Crystal & Case & Method & Remark & Result \\
\hline
gaseous methoxo(methyl)bis(methylcyclopentadienyl)hafnium (Hf(MeCp)2Me(OMe)) & O atom (bonded to C and Hf), isolated-molecule calculation & r2SCAN on r2SCAN+rVV10 geometries & - & O Bader charge (ground state) -1.22 e; Bader charge on O in the core-hole state, including the charge of the hole -0.71 e \\
gas-phase reaction MoO2(acac)2 + H2 → MoO2H(acac) + Hacac & acac: acetylacetonato & PBE0-D3(BJ) & not checked against measurements & enthalpy change of the reaction at 298 K 99.0 kJ/mol; molar reaction entropy Δ_rS_m at 298 K and 1 bar 97 J/(mol K) \\